According to r2SCAN, an O atom (bonded to 2 In, 1 Ga and 1 Zn at 1.85 to 2.26 Å) in low-density amorphous InGaZnO$_4$ (4.75 g/cm³) (quenched structure 8, no defects) (remark: such values missed their lab check; a learned potential made the glass) has a ¹⁷O QCC (C_Q) of 3.50 MHz and a quadrupole asymmetry parameter η of 0.31.